Relaxed structures from a DFT study of Nb at the coincidence interface of Rh(111) with Al-terminated α-Al2O3(0001)

They can include metastable forms and reference structures, such as a clean host or a free molecule. Learned potentials proposed many of the starting structures, and made any amorphous part.

A periodic cell (NbRh107), relaxed in r2SCAN:
108
Lattice="11.4019 0 0 0 11.4019 0 0 0 11.4019" pbc="T T T"
Rh 3.804 0.001 0.001
Nb 7.601 0.001 -0.001
Rh 1.899 1.899 0.001
Rh 5.699 1.901 -0.001
Rh 9.503 1.901 0
Rh 0.021 3.823 0
Rh 3.778 3.823 0
Rh 7.601 3.796 0.001
Rh 1.9 5.7 0
Rh 5.702 5.7 0
Rh 9.499 5.701 0
Rh 0.022 7.578 0.001
Rh 3.778 7.579 0
Rh 7.6 7.606 0
Rh 1.9 9.502 0
Rh 5.699 9.501 0
Rh 9.502 9.5 0.001
Rh 11.398 11.401 -0.001
Rh 1.899 -0.001 1.899
Rh 5.699 0 1.902
Rh 9.503 -0.001 1.902
Rh -0.001 1.901 1.902
Rh 3.801 1.901 1.901
Rh 7.601 1.902 1.902
Rh 1.9 3.799 1.906
Rh 5.699 3.8 1.901
Rh 9.502 3.8 1.902
Rh 3.801 5.7 1.905
Rh 7.601 5.701 1.899
Rh 11.4 5.7 1.905
Rh 1.9 7.602 1.906
Rh 5.699 7.601 1.902
Rh 9.502 7.601 1.902
Rh 0 9.5 1.902
Rh 3.8 9.5 1.902
Rh 7.601 9.499 1.902
Rh 0.021 0 3.823
Rh 3.779 0 3.823
Rh 7.6 0 3.796
Rh 1.9 1.905 3.8
Rh 5.699 1.901 3.801
Rh 9.502 1.901 3.801
Rh 3.802 3.799 3.8
Rh 7.6 3.822 3.823
Rh 11.4 3.799 3.799
Rh 1.899 5.7 3.803
Rh 5.695 5.701 3.799
Rh 9.506 5.7 3.8
Rh 3.801 7.602 3.799
Rh 7.601 7.578 3.823
Rh 11.4 7.602 3.8
Rh 1.9 9.496 3.8
Rh 5.699 9.499 3.8
Rh 9.502 9.5 3.801
Rh 1.9 0 5.701
Rh 5.701 0 5.701
Rh 9.5 0 5.701
Rh 3.801 1.905 5.701
Rh 7.601 1.899 5.701
Rh 11.4 1.905 5.701
Rh 1.899 3.803 5.701
Rh 5.696 3.799 5.701
Rh 9.506 3.799 5.701
Rh 0.002 5.7 5.701
Rh 3.798 5.701 5.701
Rh 7.601 5.701 5.701
Rh 1.9 7.599 5.701
Rh 5.695 7.602 5.701
Rh 9.506 7.602 5.701
Rh 3.801 9.496 5.701
Rh 7.6 9.502 5.701
Rh 11.4 9.496 5.701
Rh 0.021 0 7.58
Rh 3.778 -0.001 7.58
Rh 7.601 0 7.606
Rh 1.9 1.905 7.602
Rh 5.699 1.901 7.601
Rh 9.502 1.902 7.602
Rh 3.802 3.799 7.603
Rh 7.6 3.823 7.579
Rh 11.4 3.799 7.603
Rh 1.9 5.701 7.599
Rh 5.695 5.701 7.602
Rh 9.506 5.7 7.603
Rh 3.802 7.603 7.603
Rh 7.601 7.579 7.579
Rh 11.4 7.602 7.602
Rh 1.9 9.496 7.603
Rh 5.699 9.501 7.601
Rh 9.502 9.5 7.602
Rh 1.9 0 9.503
Rh 5.698 0 9.5
Rh 9.503 0 9.5
Rh -0.001 1.902 9.5
Rh 3.8 1.901 9.5
Rh 7.6 1.902 9.5
Rh 1.9 3.799 9.497
Rh 5.699 3.8 9.5
Rh 9.502 3.8 9.5
Rh 3.801 5.701 9.497
Rh 7.6 5.701 9.503
Rh 11.4 5.701 9.497
Rh 1.9 7.602 9.496
Rh 5.699 7.601 9.501
Rh 9.502 7.602 9.501
Rh -0.001 9.5 9.501
Rh 3.8 9.5 9.5
Rh 7.6 9.5 9.5

A periodic cell (NbRh108), relaxed in r2SCAN:
109
Lattice="11.4019 0 0 0 11.4019 0 0 0 11.4019" pbc="T T T"
Rh 7.692 9.508 1.517
Rh 3.718 9.509 1.685
Rh 7.621 1.955 1.83
Rh 7.62 5.66 1.829
Rh 1.908 0.019 1.883
Rh 9.52 0.017 1.884
Rh 0.025 1.918 1.873
Rh 3.809 1.93 1.873
Rh 1.912 3.808 1.888
Rh 5.71 3.808 1.881
Rh 9.529 3.808 1.88
Rh 0.024 5.696 1.873
Rh 3.809 5.687 1.874
Rh 1.908 7.596 1.884
Rh 5.72 7.648 1.936
Rh 9.521 7.598 1.883
Rh 0.031 9.509 1.878
Rh 5.72 11.368 1.936
Rh 0.031 0.024 3.796
Rh 3.719 0.214 3.794
Rh 7.692 0.386 3.795
Rh 1.867 1.944 3.796
Rh 5.687 1.953 3.796
Rh 9.618 1.967 3.794
Rh 0.027 3.807 3.794
Rh 3.801 3.807 3.796
Rh 7.629 3.808 3.795
Rh 9.618 5.648 3.795
Rh 1.866 5.67 3.796
Rh 5.686 5.662 3.796
Rh 7.693 7.229 3.795
Rh 3.717 7.4 3.796
Rh 0.032 7.591 3.794
Rh 1.931 9.508 3.796
Rh 4.893 9.508 3.793
Nb 7.145 9.509 3.799
Rh 9.682 9.507 3.795
Rh 1.909 0.019 5.707
Rh 9.519 0.018 5.705
Rh 0.025 1.918 5.716
Rh 3.809 1.928 5.717
Rh 1.913 3.807 5.703
Rh 5.711 3.807 5.708
Rh 9.53 3.807 5.71
Rh 0.024 5.696 5.716
Rh 3.81 5.686 5.717
Rh 1.908 7.596 5.708
Rh 5.72 7.649 5.654
Rh 9.52 7.598 5.706
Rh 0.031 9.508 5.711
Rh 5.72 11.368 5.656
Rh 7.62 1.954 5.761
Rh 7.62 5.66 5.761
Rh 3.72 9.508 5.903
Rh 7.693 9.508 6.077
Rh 0.025 0.026 7.607
Rh 3.809 0.028 7.617
Rh 7.621 0.073 7.644
Rh 1.918 1.915 7.604
Rh 5.704 1.914 7.603
Rh 9.528 1.92 7.609
Rh 0.022 3.807 7.608
Rh 3.816 3.808 7.596
Rh 7.614 3.807 7.612
Rh 1.919 5.699 7.604
Rh 5.704 5.7 7.603
Rh 9.528 5.694 7.609
Rh 7.62 7.542 7.643
Rh 0.024 7.589 7.608
Rh 3.809 7.586 7.617
Rh 1.867 9.508 7.632
Rh 5.685 9.509 7.642
Rh 9.619 9.508 7.657
Rh 1.913 0.016 9.496
Rh 5.711 0.019 9.496
Rh 9.529 0.022 9.497
Rh 0.021 1.92 9.496
Rh 3.817 1.906 9.496
Rh 7.613 1.923 9.496
Rh 1.931 3.808 9.496
Rh 5.711 3.808 9.496
Rh 9.513 3.806 9.496
Rh 0.022 5.694 9.496
Rh 3.817 5.708 9.496
Rh 7.613 5.692 9.496
Rh 1.913 7.599 9.496
Rh 5.711 7.595 9.496
Rh 9.529 7.592 9.496
Rh 0.028 9.509 9.496
Rh 3.801 9.507 9.496
Rh 7.629 9.509 9.496
Rh 7.62 0.072 11.349
Rh 7.619 7.543 11.349
Rh 9.618 9.507 11.337
Rh 0.025 0.027 11.384
Rh 3.809 0.027 11.375
Rh 1.919 1.916 11.388
Rh 5.706 1.915 11.389
Rh 9.528 1.921 11.384
Rh 0.022 3.807 11.384
Rh 3.816 3.808 11.397
Rh 7.615 3.808 11.38
Rh 1.919 5.7 11.389
Rh 5.706 5.7 11.389
Rh 9.529 5.694 11.382
Rh 0.025 7.587 11.385
Rh 3.809 7.586 11.375
Rh 1.867 9.509 11.359
Rh 5.687 9.509 11.35

A periodic cell (Al32NbO48Rh83), relaxed in r2SCAN with the first 28 atoms held:
164
Lattice="8.0621 4.6547 0 -8.0621 4.6547 0 0 0 24.9" pbc="T T T"
O 1.308 0.843 20.363
O 2.65 3.04 20.363
O 0.077 3.103 20.363
O -2.723 3.17 20.363
O 5.339 3.17 20.363
O -3.954 5.43 20.363
O -1.381 5.367 20.363
O 4.108 5.43 20.363
O 6.681 5.367 20.363
O 1.308 5.498 20.363
O 2.65 7.694 20.363
O 0.077 7.758 20.363
Al -1.342 2.329 20.955
Al -5.374 4.656 20.955
Al 2.689 4.656 20.955
Al -1.342 6.983 20.955
Rh 0.012 1.549 23.277
Rh 2.687 1.564 23.277
Rh -4.019 3.876 23.277
Rh -1.344 3.892 23.277
Rh 1.336 3.872 23.277
Rh 4.043 3.876 23.277
Rh 6.718 3.892 23.277
Rh -2.695 6.2 23.277
Rh 0.012 6.203 23.277
Rh 2.687 6.219 23.277
Rh 5.367 6.2 23.277
Rh 1.336 8.527 23.277
Rh -1.341 0.788 0.541
Rh -5.373 3.115 0.543
Rh -2.678 3.095 0.537
Rh -0.012 3.099 0.542
Rh 2.69 3.116 0.537
Rh -6.71 5.422 0.54
Rh -4.043 5.426 0.536
Rh -1.342 5.443 0.537
Rh 1.353 5.422 0.538
Rh 4.019 5.427 0.537
Rh -2.678 7.75 0.543
Rh -0.012 7.755 0.54
Rh 0 0 2.715
Rh -4.031 2.327 2.709
Rh -1.343 2.329 2.723
Rh 1.343 2.328 2.703
Rh 4.03 2.328 2.709
Rh -5.374 4.654 2.724
Rh -2.688 4.655 2.705
Rh 0 4.655 2.709
Rh 2.688 4.655 2.728
Rh 5.375 4.655 2.703
Rh -1.344 6.983 2.724
Rh 1.343 6.983 2.703
Rh -2.702 1.56 4.896
Rh 0 1.55 4.92
Rh 2.7 1.56 4.895
Rh -6.72 3.88 4.92
Rh -4.035 3.883 4.919
Rh -1.346 3.874 4.919
Rh 1.345 3.874 4.92
Rh 4.035 3.883 4.92
Rh 6.719 3.88 4.92
Rh -2.682 6.208 4.92
Rh 0 6.19 4.895
Rh 2.681 6.208 4.92
Rh -1.343 0.777 7.115
Rh 1.343 0.775 7.115
Rh -5.376 3.106 7.123
Rh -2.688 3.103 7.124
Rh -0.001 3.102 7.123
Rh 2.688 3.104 7.123
Rh 5.378 3.104 7.124
Rh -4.032 5.431 7.123
Rh -1.343 5.431 7.123
Rh 1.345 5.429 7.124
Rh 4.029 5.431 7.123
Rh -0.001 7.759 7.115
Rh -4.03 2.326 9.32
Rh -1.339 2.321 9.299
Rh 1.336 2.321 9.286
Rh 4.028 2.326 9.32
Rh -5.385 4.652 9.3
Rh -2.688 4.655 9.289
Rh -0.001 4.657 9.32
Rh 2.687 4.655 9.302
Rh 5.382 4.653 9.286
Rh -1.341 6.991 9.299
Rh 1.341 6.99 9.285
Nb 8.061 4.654 9.366
Rh 2.611 1.51 11.49
Rh -0.001 1.653 11.49
Rh -1.423 3.845 11.482
Rh 1.418 3.842 11.482
Rh 6.628 3.828 11.49
Rh -4.023 3.961 11.481
Rh 4.023 3.962 11.483
Rh -2.623 6.156 11.481
Rh 2.615 6.157 11.483
Rh 5.445 6.163 11.491
Rh 0 6.29 11.49
Rh 1.43 8.481 11.49
Al 0.001 0.001 13.439
Al -4.031 2.328 13.426
Al 4.031 2.327 13.426
Al 0 4.655 13.426
O 2.57 1.522 13.82
O 0.035 1.665 13.832
O -1.46 3.849 13.818
O 1.427 3.791 13.819
O 6.604 3.853 13.832
O -3.998 3.996 13.819
O 4.066 3.995 13.819
O -2.603 6.12 13.819
O 5.459 6.12 13.819
O 2.57 6.178 13.819
O 0.033 6.323 13.82
O 1.425 8.447 13.832
Al -1.344 2.328 14.798
Al -5.374 4.655 14.799
Al 2.688 4.655 14.794
Al -1.343 6.982 14.799
Al 1.344 2.328 15.058
Al -2.687 4.655 15.054
Al 5.376 4.655 15.058
Al 1.344 6.983 15.058
O -1.339 0.875 15.987
O -2.606 3.051 15.982
O -0.087 3.061 15.984
O -5.367 3.201 15.985
O 2.694 3.201 15.982
O -6.635 5.378 15.987
O -4.117 5.388 15.982
O 1.426 5.377 15.982
O 3.944 5.388 15.981
O -1.338 5.528 15.982
O -2.606 7.704 15.984
O -0.087 7.713 15.987
Al 0.001 0.001 16.92
Al -4.03 2.328 16.919
Al 4.032 2.328 16.919
Al 0.001 4.656 16.919
Al -1.342 2.328 17.399
Al -5.374 4.655 17.399
Al 2.688 4.655 17.398
Al -1.343 6.983 17.399
O 0.021 1.446 18.189
O 2.772 1.623 18.189
O -4.01 3.773 18.188
O 4.051 3.773 18.188
O 1.242 3.916 18.188
O -1.26 3.95 18.189
O 6.802 3.95 18.189
O 0.02 6.1 18.188
O -2.789 6.244 18.189
O 5.273 6.244 18.188
O 2.771 6.277 18.188
O 1.242 8.571 18.189
Al 1.345 2.329 19.244
Al -2.686 4.656 19.244
Al 5.376 4.656 19.244
Al 1.345 6.983 19.244
Al 0.001 0.001 19.496
Al -4.03 2.328 19.495
Al 4.032 2.328 19.495
Al 0.001 4.656 19.495

A periodic cell (Al32NbO48Rh83), relaxed in r2SCAN with the first 28 atoms held:
164
Lattice="8.0621 4.6547 0 -8.0621 4.6547 0 0 0 24.9" pbc="T T T"
O 1.308 0.843 20.363
O 2.65 3.04 20.363
O 0.077 3.103 20.363
O -2.723 3.17 20.363
O 5.339 3.17 20.363
O -3.954 5.43 20.363
O -1.381 5.367 20.363
O 4.108 5.43 20.363
O 6.681 5.367 20.363
O 1.308 5.498 20.363
O 2.65 7.694 20.363
O 0.077 7.758 20.363
Al -1.342 2.329 20.955
Al -5.374 4.656 20.955
Al 2.689 4.656 20.955
Al -1.342 6.983 20.955
Rh 0.012 1.549 23.277
Rh 2.687 1.564 23.277
Rh -4.019 3.876 23.277
Rh -1.344 3.892 23.277
Rh 1.336 3.872 23.277
Rh 4.043 3.876 23.277
Rh 6.718 3.892 23.277
Rh -2.695 6.2 23.277
Rh 0.012 6.203 23.277
Rh 2.687 6.219 23.277
Rh 5.367 6.2 23.277
Rh 1.336 8.527 23.277
Rh -1.343 0.788 0.543
Rh -5.374 3.116 0.536
Rh -2.677 3.096 0.536
Rh -0.01 3.097 0.54
Rh 2.687 3.115 0.54
Rh -6.708 5.425 0.54
Rh -4.042 5.426 0.542
Rh -1.343 5.443 0.537
Rh 1.353 5.424 0.542
Rh 4.019 5.426 0.536
Rh -2.677 7.751 0.537
Rh -0.011 7.752 0.537
Rh 0 0.001 2.705
Rh -4.031 2.327 2.707
Rh -1.344 2.327 2.724
Rh 1.344 2.328 2.712
Rh 4.031 2.327 2.706
Rh -5.373 4.655 2.723
Rh -2.687 4.654 2.706
Rh 0.001 4.655 2.705
Rh 2.687 4.656 2.723
Rh 5.374 4.654 2.706
Rh -1.343 6.982 2.727
Rh 1.343 6.984 2.706
Rh -2.683 1.556 4.919
Rh 0.002 1.552 4.921
Rh 2.685 1.553 4.921
Rh -4.037 3.881 4.918
Rh -1.359 3.887 4.893
Rh 1.343 3.877 4.921
Rh 4.045 3.887 4.893
Rh 6.723 3.881 4.919
Rh -2.692 6.21 4.92
Rh -0.001 6.201 4.919
Rh 2.688 6.2 4.918
Rh 1.343 8.517 4.893
Rh -1.341 0.779 7.124
Rh -5.373 3.101 7.12
Rh -2.69 3.103 7.12
Rh -0.003 3.105 7.115
Rh 2.689 3.104 7.115
Rh -6.718 5.428 7.115
Rh -4.035 5.431 7.124
Rh -1.344 5.432 7.122
Rh 1.345 5.428 7.124
Rh 4.031 5.433 7.12
Rh -2.686 7.757 7.122
Rh -0.002 7.757 7.122
Rh 0 0.007 9.32
Rh -4.031 2.327 9.32
Rh -1.332 2.327 9.299
Nb 1.343 2.327 9.337
Rh 4.024 2.323 9.32
Rh 2.678 4.645 9.299
Rh -5.381 4.666 9.299
Rh -2.686 4.652 9.286
Rh 0.005 4.651 9.32
Rh 5.372 4.653 9.286
Rh -1.345 6.983 9.299
Rh 1.343 6.984 9.286
Rh -0.024 1.622 11.485
Rh -6.65 3.842 11.485
Rh -1.413 3.835 11.485
Rh 6.638 3.835 11.484
Rh -4.023 3.948 11.481
Rh 1.415 3.862 11.486
Rh 4.025 3.957 11.485
Rh -5.427 6.15 11.485
Rh -2.613 6.159 11.484
Rh 2.619 6.179 11.481
Rh 5.429 6.161 11.481
Rh 0 6.294 11.483
Al -4.031 2.328 13.432
Al 4.035 2.331 13.433
Al -0.004 4.656 13.433
Al 0.002 9.305 13.434
O 2.573 1.53 13.829
O 0.039 1.663 13.829
O -1.463 3.848 13.821
O 1.421 3.791 13.83
O 6.599 3.849 13.818
O -3.997 3.997 13.819
O 4.064 3.999 13.821
O -2.602 6.118 13.819
O 5.461 6.119 13.819
O 2.569 6.176 13.818
O 0.034 6.325 13.819
O 1.432 8.446 13.821
Al -1.342 2.326 14.797
Al -5.373 4.658 14.797
Al 2.685 4.655 14.797
Al -1.343 6.982 14.796
Al 1.344 2.328 15.059
Al -2.687 4.654 15.056
Al 5.374 4.656 15.055
Al 1.345 6.983 15.055
O -1.338 0.872 15.983
O -2.606 3.049 15.982
O -0.088 3.059 15.987
O -5.367 3.201 15.982
O 2.694 3.203 15.987
O -6.635 5.376 15.986
O -4.116 5.387 15.984
O 1.425 5.379 15.984
O 3.944 5.388 15.982
O -1.337 5.528 15.981
O -2.606 7.704 15.981
O -0.087 7.716 15.981
Al 0.001 0.001 16.919
Al -4.03 2.328 16.919
Al 4.032 2.328 16.919
Al 0.001 4.655 16.919
Al -1.342 2.328 17.398
Al -5.374 4.656 17.398
Al 2.688 4.655 17.398
Al -1.343 6.983 17.398
O 0.02 1.445 18.189
O 2.772 1.623 18.189
O -4.011 3.773 18.188
O 4.052 3.773 18.188
O 1.242 3.917 18.189
O 6.802 3.95 18.188
O -1.26 3.951 18.188
O 0.02 6.101 18.188
O -2.788 6.244 18.188
O 5.273 6.244 18.188
O 2.772 6.277 18.188
O 1.242 8.57 18.188
Al 1.345 2.329 19.244
Al -2.686 4.655 19.244
Al 5.376 4.656 19.244
Al 1.345 6.983 19.244
Al 0.001 0.001 19.496
Al -4.03 2.328 19.496
Al 4.032 2.328 19.496
Al 0.001 4.656 19.496

A periodic cell (Al32NbO48Rh83), relaxed in r2SCAN with the first 28 atoms held:
164
Lattice="8.0621 4.6547 0 -8.0621 4.6547 0 0 0 24.9" pbc="T T T"
O 1.308 0.843 20.363
O 2.65 3.04 20.363
O 0.077 3.103 20.363
O -2.723 3.17 20.363
O 5.339 3.17 20.363
O -3.954 5.43 20.363
O -1.381 5.367 20.363
O 4.108 5.43 20.363
O 6.681 5.367 20.363
O 1.308 5.498 20.363
O 2.65 7.694 20.363
O 0.077 7.758 20.363
Al -1.342 2.329 20.955
Al -5.374 4.656 20.955
Al 2.689 4.656 20.955
Al -1.342 6.983 20.955
Rh 0.012 1.549 23.277
Rh 2.687 1.564 23.277
Rh -4.019 3.876 23.277
Rh -1.344 3.892 23.277
Rh 1.336 3.872 23.277
Rh 4.043 3.876 23.277
Rh 6.718 3.892 23.277
Rh -2.695 6.2 23.277
Rh 0.012 6.203 23.277
Rh 2.687 6.219 23.277
Rh 5.367 6.2 23.277
Rh 1.336 8.527 23.277
Rh -1.343 0.79 0.54
Rh -5.374 3.116 0.537
Rh -2.677 3.095 0.54
Rh -0.013 3.098 0.54
Rh 2.689 3.116 0.537
Rh -6.708 5.423 0.542
Rh -4.043 5.426 0.536
Rh -1.343 5.444 0.543
Rh 1.354 5.423 0.537
Rh 4.019 5.426 0.542
Rh -2.677 7.75 0.537
Rh -0.012 7.753 0.536
Rh 0 0.001 2.706
Rh -4.031 2.328 2.706
Rh -1.343 2.328 2.732
Rh 1.344 2.328 2.703
Rh 4.031 2.328 2.708
Rh -5.374 4.655 2.727
Rh -2.687 4.655 2.703
Rh 0 4.655 2.706
Rh 2.687 4.655 2.727
Rh 5.374 4.655 2.703
Rh -1.344 6.983 2.727
Rh 1.343 6.982 2.705
Rh -2.686 1.553 4.921
Rh -0.001 1.552 4.92
Rh 2.682 1.556 4.918
Rh -4.045 3.886 4.895
Rh -1.344 3.877 4.92
Rh 1.357 3.887 4.896
Rh 4.037 3.881 4.918
Rh -2.689 6.201 4.919
Rh 0.001 6.201 4.918
Rh 2.69 6.21 4.918
Rh -1.344 8.518 4.895
Rh 1.338 8.535 4.919
Rh 1.343 0.777 7.124
Rh -5.376 3.104 7.122
Rh -2.689 3.104 7.113
Rh 0 3.105 7.113
Rh 2.69 3.104 7.121
Rh -4.034 5.433 7.121
Rh -1.344 5.43 7.123
Rh 1.345 5.431 7.122
Rh 4.032 5.431 7.123
Rh 6.72 5.429 7.113
Rh -2.688 7.755 7.121
Rh -0.001 7.757 7.122
Rh -0.001 0.008 9.32
Rh -4.024 2.325 9.32
Nb -1.345 2.328 9.344
Rh 1.331 2.325 9.286
Rh 4.03 2.328 9.321
Rh -2.681 4.644 9.285
Rh -5.373 4.654 9.3
Rh -0.008 4.65 9.32
Rh 2.684 4.654 9.3
Rh 5.38 4.665 9.286
Rh -1.345 6.985 9.3
Rh 1.343 6.981 9.286
Rh 0.026 1.618 11.482
Rh 1.405 3.833 11.486
Rh 6.645 3.846 11.486
Rh -1.418 3.869 11.482
Rh 4.022 3.949 11.482
Rh -4.025 3.956 11.487
Rh 5.417 6.149 11.482
Rh -5.434 6.164 11.482
Rh -2.626 6.176 11.482
Rh 2.607 6.162 11.485
Rh -0.001 6.295 11.484
Rh 1.419 8.487 11.484
Al -4.032 2.33 13.435
Al 4.031 2.328 13.432
Al 0.003 4.655 13.434
Al -0.001 9.307 13.434
O 2.568 1.522 13.817
O 0.031 1.664 13.831
O -1.456 3.849 13.831
O 1.43 3.79 13.82
O 6.598 3.85 13.819
O -3.996 3.999 13.82
O 4.065 3.998 13.818
O -2.602 6.119 13.818
O 5.457 6.124 13.831
O 2.568 6.176 13.817
O 0.033 6.325 13.818
O 1.43 8.446 13.818
Al -1.343 2.328 14.803
Al -5.374 4.656 14.796
Al 2.688 4.654 14.796
Al -1.344 6.983 14.796
Al 1.342 2.326 15.056
Al -2.684 4.654 15.056
Al 5.374 4.658 15.056
Al 1.344 6.983 15.054
O -1.339 0.873 15.988
O -2.605 3.052 15.988
O -0.085 3.059 15.988
O -5.367 3.2 15.98
O 2.694 3.2 15.981
O -6.635 5.376 15.983
O -4.117 5.388 15.981
O 1.424 5.377 15.98
O 3.942 5.387 15.983
O -1.337 5.531 15.983
O -2.607 7.705 15.981
O -0.087 7.716 15.98
Al 0.001 0.001 16.92
Al -4.03 2.328 16.92
Al 4.032 2.328 16.919
Al 0.001 4.655 16.92
Al -1.343 2.328 17.401
Al -5.374 4.656 17.398
Al 2.689 4.656 17.398
Al -1.343 6.982 17.398
O 0.021 1.445 18.19
O 2.771 1.623 18.188
O -4.011 3.773 18.188
O 4.052 3.773 18.188
O 1.243 3.917 18.188
O 6.802 3.949 18.188
O -1.26 3.951 18.19
O 0.021 6.101 18.187
O -2.789 6.244 18.188
O 5.273 6.244 18.19
O 2.771 6.277 18.188
O 1.242 8.571 18.188
Al 1.345 2.329 19.244
Al -2.687 4.656 19.244
Al 5.376 4.655 19.244
Al 1.345 6.983 19.244
Al 0.001 0.001 19.496
Al -4.03 2.328 19.496
Al 4.032 2.328 19.495
Al 0.001 4.656 19.496

A periodic cell (Al32NbO48Rh83), relaxed in r2SCAN with the first 28 atoms held:
164
Lattice="8.0621 4.6547 0 -8.0621 4.6547 0 0 0 24.9" pbc="T T T"
O 1.308 0.843 20.363
O 2.65 3.04 20.363
O 0.077 3.103 20.363
O -2.723 3.17 20.363
O 5.339 3.17 20.363
O -3.954 5.43 20.363
O -1.381 5.367 20.363
O 4.108 5.43 20.363
O 6.681 5.367 20.363
O 1.308 5.498 20.363
O 2.65 7.694 20.363
O 0.077 7.758 20.363
Al -1.342 2.329 20.955
Al -5.374 4.656 20.955
Al 2.689 4.656 20.955
Al -1.342 6.983 20.955
Rh 0.012 1.549 23.277
Rh 2.687 1.564 23.277
Rh -4.019 3.876 23.277
Rh -1.344 3.892 23.277
Rh 1.336 3.872 23.277
Rh 4.043 3.876 23.277
Rh 6.718 3.892 23.277
Rh -2.695 6.2 23.277
Rh 0.012 6.203 23.277
Rh 2.687 6.219 23.277
Rh 5.367 6.2 23.277
Rh 1.336 8.527 23.277
Rh -1.336 0.785 0.539
Rh -5.366 3.113 0.538
Rh -2.672 3.093 0.538
Rh -0.007 3.095 0.538
Rh 2.696 3.114 0.539
Rh -6.703 5.42 0.539
Rh -4.035 5.423 0.539
Rh -1.337 5.44 0.539
Rh 1.361 5.42 0.539
Rh 4.026 5.423 0.539
Rh -2.671 7.749 0.538
Rh -0.005 7.752 0.539
Rh -4.019 2.323 2.709
Rh -1.333 2.323 2.725
Rh 1.355 2.323 2.702
Rh -8.048 4.649 2.713
Rh 0.011 4.65 2.706
Rh 2.695 4.649 2.729
Rh -5.363 4.65 2.723
Rh -2.677 4.654 2.709
Rh 5.386 4.651 2.705
Rh -4.02 6.979 2.706
Rh -1.332 6.978 2.723
Rh 1.355 6.977 2.702
Rh -2.671 1.545 4.921
Rh 0.015 1.544 4.912
Rh -6.705 3.874 4.911
Rh -4.014 3.869 4.912
Rh -1.329 3.87 4.912
Rh 1.362 3.874 4.91
Rh 4.049 3.874 4.913
Rh -5.36 6.2 4.915
Rh -2.672 6.195 4.91
Rh 0.016 6.199 4.915
Rh 2.705 6.201 4.913
Rh -1.328 8.529 4.913
Rh -1.325 0.769 7.115
Rh -5.369 3.104 7.085
Rh -2.668 3.092 7.122
Rh 0.039 3.105 7.08
Rh 2.718 3.099 7.118
Rh -6.701 5.427 7.12
Rh -4.016 5.415 7.118
Rh -1.32 5.414 7.119
Rh 1.369 5.428 7.118
Rh 4.052 5.425 7.122
Rh -2.666 7.724 7.078
Rh 0.012 7.75 7.119
Rh -1.334 2.311 9.312
Rh 1.363 2.323 9.274
Rh -8.035 4.643 9.306
Rh -5.353 4.639 9.289
Rh -2.668 4.646 9.28
Rh 0.027 4.64 9.308
Rh 2.705 4.647 9.291
Rh 5.398 4.66 9.297
Rh -4.003 6.97 9.306
Rh -1.327 6.972 9.287
Rh 1.371 6.976 9.275
Rh -3.994 2.31 9.361
Rh 0.031 1.621 11.485
Rh -6.625 3.825 11.466
Rh -1.394 3.847 11.476
Rh 1.431 3.827 11.465
Rh -3.996 3.908 11.508
Rh 4.038 3.94 11.469
Nb 5.504 6.129 11.481
Rh -5.402 6.152 11.479
Rh -2.6 6.157 11.465
Rh 2.682 6.168 11.506
Rh 0.039 6.261 11.477
Rh -1.39 8.477 11.481
Al 0.012 4.663 13.413
Al -4.028 6.982 13.412
Al 0.02 9.297 13.402
Al -4.116 2.382 13.577
O 5.443 6.161 13.674
O 2.569 1.539 13.836
O 0.027 1.657 13.819
O 1.418 3.786 13.842
O -1.456 3.863 13.813
O 6.605 3.871 13.832
O 4.067 3.998 13.825
O -3.998 4.051 13.835
O -2.602 6.134 13.835
O 2.526 6.154 13.836
O 0.028 6.327 13.833
O 1.438 8.444 13.844
Al -1.346 2.336 14.776
Al 2.679 4.641 14.806
Al -5.386 4.681 14.815
Al -1.344 6.989 14.799
Al 1.336 2.333 15.058
Al 5.372 4.635 15.059
Al -2.685 4.678 15.058
Al 1.326 6.981 15.073
O -2.627 3.043 15.94
O 3.955 5.408 15.949
O -1.356 0.882 15.956
O -0.102 3.058 15.985
O -5.364 3.196 15.973
O 2.69 3.207 15.998
O -6.643 5.386 15.994
O -4.123 5.391 16.002
O 1.426 5.376 16.003
O -1.339 5.533 15.992
O -2.608 7.706 15.991
O -0.094 7.718 15.994
Al -0.007 0.005 16.919
Al -4.033 2.33 16.925
Al 4.029 2.332 16.928
Al -0.006 4.656 16.924
Al -1.342 2.33 17.393
Al -5.374 4.663 17.41
Al 2.674 4.652 17.408
Al -1.345 6.983 17.405
O 0.015 1.444 18.183
O 2.768 1.628 18.195
O -4.01 3.772 18.186
O 4.049 3.781 18.186
O -1.269 3.95 18.182
O 1.232 3.913 18.193
O 6.799 3.955 18.185
O 0.018 6.1 18.192
O -2.791 6.247 18.193
O 5.273 6.246 18.179
O 2.772 6.277 18.186
O 1.241 8.571 18.186
Al -2.687 4.657 19.249
Al 5.375 4.657 19.247
Al 1.344 6.984 19.248
Al 1.343 2.328 19.25
Al 0 0.001 19.498
Al -4.03 2.329 19.5
Al 4.032 2.329 19.502
Al 0 4.656 19.5
